DFT results

MgAl2SiN4 (I-42m) by r2SCAN+rVV10 -> lattice thermal conductivity along the a axis at 300 K from the Boltzmann transport equation with r2SCAN 127.81 W m⁻¹ K⁻¹, b-axis κ_l at T = 300 K obtained by solving the BTE with the r²SCAN functional 127.81 W m⁻¹ K⁻¹, κ_L along c at 300 K (r2SCAN-BTE) 120.78 W m⁻¹ K⁻¹, Λ_50 at 300 K (phonon BTE, r2SCAN) 170.0 nm, average lattice thermal conductivity κ_L at 300 K without isotope scattering (Boltzmann transport equation, r2SCAN) 133.82 W m⁻¹ K⁻¹, τ_4ph⁻¹/τ_tot⁻¹ for heat-carrying modes (r2SCAN-BTE, T = 300 K) 1.8 %
Al1 In2 P3 (I-4m2) by r2SCAN+rVV10 -> lattice thermal conductivity along the a axis at 300 K from the Boltzmann transport equation with r2SCAN 38.56 W m⁻¹ K⁻¹, b-axis κ_l at T = 300 K obtained by solving the BTE with the r²SCAN functional 38.56 W m⁻¹ K⁻¹, κ_L along c at 300 K (r2SCAN-BTE) 26.10 W m⁻¹ K⁻¹, Λ_50 at 300 K (phonon BTE, r2SCAN) 543.3 nm, average lattice thermal conductivity κ_L at 300 K without isotope scattering (Boltzmann transport equation, r2SCAN) 34.50 W m⁻¹ K⁻¹, four-phonon contribution to the total scattering rate of heat-carrying phonons at 300 K (dispersion-corrected r2SCAN) 11.8 %
Bi1 In1 Te1 (Pnma) by DFT-r2SCAN -> lattice thermal conductivity along the a axis at 300 K from the Boltzmann transport equation with r2SCAN 1.63 W m⁻¹ K⁻¹, b-axis κ_l at T = 300 K obtained by solving the BTE with the r²SCAN functional 4.40 W m⁻¹ K⁻¹, κ_L along c at 300 K (r2SCAN-BTE) 0.94 W m⁻¹ K⁻¹, Λ_50 at 300 K (phonon BTE, r2SCAN) 40.1 nm, average lattice thermal conductivity κ_L at 300 K without isotope scattering (Boltzmann transport equation, r2SCAN) 2.34 W m⁻¹ K⁻¹, τ_4ph⁻¹/τ_tot⁻¹ for heat-carrying modes (r2SCAN-BTE, T = 300 K) 11.2 %
Al1 Mn1 S7 Sm3 (P63) by DFT-r2SCAN (remark: without scattering by spins) -> lattice thermal conductivity along the a axis at 300 K from the Boltzmann transport equation with r2SCAN 1.60 W m⁻¹ K⁻¹, b-axis κ_l at T = 300 K obtained by solving the BTE with the r²SCAN functional 1.60 W m⁻¹ K⁻¹, κ_L along c at 300 K (r2SCAN-BTE) 2.39 W m⁻¹ K⁻¹, average lattice thermal conductivity κ_L at 300 K without isotope scattering (Boltzmann transport equation, r2SCAN) 1.89 W m⁻¹ K⁻¹, κ_L along the highest-κ direction at 300 K (r2SCAN, BTE) 2.39 W m⁻¹ K⁻¹
Ca2 La2 Mg1 O12 Ti3 (P1) by DFT-r2SCAN -> lattice thermal conductivity along the a axis at 300 K from the Boltzmann transport equation with r2SCAN 2.60 W m⁻¹ K⁻¹, b-axis κ_l at T = 300 K obtained by solving the BTE with the r²SCAN functional 2.42 W m⁻¹ K⁻¹, κ_L along c at 300 K (r2SCAN-BTE) 2.32 W m⁻¹ K⁻¹, Λ_50 at 300 K (phonon BTE, r2SCAN) 13.0 nm, average lattice thermal conductivity κ_L at 300 K without isotope scattering (Boltzmann transport equation, r2SCAN) 2.45 W m⁻¹ K⁻¹, τ_4ph⁻¹/τ_tot⁻¹ for heat-carrying modes (r2SCAN-BTE, T = 300 K) 9.6 %
Ba2 O6 Sr1 U1 (P21/c) by DFT-r2SCAN -> lattice thermal conductivity along the a axis at 300 K from the Boltzmann transport equation with r2SCAN 1.84 W m⁻¹ K⁻¹, b-axis κ_l at T = 300 K obtained by solving the BTE with the r²SCAN functional 1.63 W m⁻¹ K⁻¹, κ_L along c at 300 K (r2SCAN-BTE) 1.81 W m⁻¹ K⁻¹, Λ_50 at 300 K (phonon BTE, r2SCAN) 21.5 nm, average lattice thermal conductivity κ_L at 300 K without isotope scattering (Boltzmann transport equation, r2SCAN) 1.73 W m⁻¹ K⁻¹, τ_4ph⁻¹/τ_tot⁻¹ for heat-carrying modes (r2SCAN-BTE, T = 300 K) 15.9 %
Zn3BeS4 (R3m) by DFT-r2SCAN -> lattice thermal conductivity along the a axis at 300 K from the Boltzmann transport equation with r2SCAN 19.32 W m⁻¹ K⁻¹, b-axis κ_l at T = 300 K obtained by solving the BTE with the r²SCAN functional 19.32 W m⁻¹ K⁻¹, κ_L along c at 300 K (r2SCAN-BTE) 16.82 W m⁻¹ K⁻¹, Λ_50 at 300 K (phonon BTE, r2SCAN) 156.0 nm, average lattice thermal conductivity κ_L at 300 K without isotope scattering (Boltzmann transport equation, r2SCAN) 19.78 W m⁻¹ K⁻¹, τ_4ph⁻¹/τ_tot⁻¹ for heat-carrying modes (r2SCAN-BTE, T = 300 K) 11.0 %
In2Si2O7 (C2/m) by DFT-r2SCAN -> lattice thermal conductivity along the a axis at 300 K from the Boltzmann transport equation with r2SCAN 9.18 W m⁻¹ K⁻¹, b-axis κ_l at T = 300 K obtained by solving the BTE with the r²SCAN functional 7.82 W m⁻¹ K⁻¹, κ_L along c at 300 K (r2SCAN-BTE) 10.64 W m⁻¹ K⁻¹, Λ_50 at 300 K (phonon BTE, r2SCAN) 53.3 nm, average lattice thermal conductivity κ_L at 300 K without isotope scattering (Boltzmann transport equation, r2SCAN) 9.30 W m⁻¹ K⁻¹, τ_4ph⁻¹/τ_tot⁻¹ for heat-carrying modes (r2SCAN-BTE, T = 300 K) 12.0 %
Lu1 O6 Ta1 Ti1 (P21/c) by DFT-r2SCAN -> lattice thermal conductivity along the a axis at 300 K from the Boltzmann transport equation with r2SCAN 4.28 W m⁻¹ K⁻¹, b-axis κ_l at T = 300 K obtained by solving the BTE with the r²SCAN functional 2.96 W m⁻¹ K⁻¹, κ_L along c at 300 K (r2SCAN-BTE) 2.61 W m⁻¹ K⁻¹, Λ_50 at 300 K (phonon BTE, r2SCAN) 26.8 nm, average lattice thermal conductivity κ_L at 300 K without isotope scattering (Boltzmann transport equation, r2SCAN) 3.29 W m⁻¹ K⁻¹, τ_4ph⁻¹/τ_tot⁻¹ for heat-carrying modes (r2SCAN-BTE, T = 300 K) 7.0 %
Cu2 S3 Si1 (Cmc21) by DFT-r2SCAN -> lattice thermal conductivity along the a axis at 300 K from the Boltzmann transport equation with r2SCAN 5.81 W m⁻¹ K⁻¹, b-axis κ_l at T = 300 K obtained by solving the BTE with the r²SCAN functional 5.76 W m⁻¹ K⁻¹, κ_L along c at 300 K (r2SCAN-BTE) 6.46 W m⁻¹ K⁻¹, Λ_50 at 300 K (phonon BTE, r2SCAN) 213.8 nm, average lattice thermal conductivity κ_L at 300 K without isotope scattering (Boltzmann transport equation, r2SCAN) 6.04 W m⁻¹ K⁻¹, τ_4ph⁻¹/τ_tot⁻¹ for heat-carrying modes (r2SCAN-BTE, T = 300 K) 14.2 %; vs experiment: thermal conductivity 2.3 W/(m K) (high-temperature form, 300 K), thermal conductivity 2.3 W/(m K) (high-temperature allotrope, polycrystal, 298 K)
As1 In1 Se1 Zn1 (R3m) by r2SCAN+rVV10 -> lattice thermal conductivity along the a axis at 300 K from the Boltzmann transport equation with r2SCAN 9.84 W m⁻¹ K⁻¹, b-axis κ_l at T = 300 K obtained by solving the BTE with the r²SCAN functional 9.84 W m⁻¹ K⁻¹, κ_L along c at 300 K (r2SCAN-BTE) 10.63 W m⁻¹ K⁻¹, Λ_50 at 300 K (phonon BTE, r2SCAN) 105.4 nm, average lattice thermal conductivity κ_L at 300 K without isotope scattering (Boltzmann transport equation, r2SCAN) 10.24 W m⁻¹ K⁻¹, τ_4ph⁻¹/τ_tot⁻¹ for heat-carrying modes (r2SCAN-BTE, T = 300 K) 16.3 %
olivine-type Ca2SiSe4 by DFT-r2SCAN -> lattice thermal conductivity along the a axis at 300 K from the Boltzmann transport equation with r2SCAN 1.65 W m⁻¹ K⁻¹, b-axis κ_l at T = 300 K obtained by solving the BTE with the r²SCAN functional 2.31 W m⁻¹ K⁻¹, κ_L along c at 300 K (r2SCAN-BTE) 3.10 W m⁻¹ K⁻¹, Λ_50 at 300 K (phonon BTE, r2SCAN) 40.0 nm, average lattice thermal conductivity κ_L at 300 K without isotope scattering (Boltzmann transport equation, r2SCAN) 2.41 W m⁻¹ K⁻¹, τ_4ph⁻¹/τ_tot⁻¹ for heat-carrying modes (r2SCAN-BTE, T = 300 K) 8.2 %